Simulation summary

* rhombohedral Bi2SeTe2 (R3m, rhombohedral): r2SCAN+D3(BJ) computed energy gap 0.82 eV; vs expt.: Bi2SeTe2 (R-3m): band gap = 0.3 eV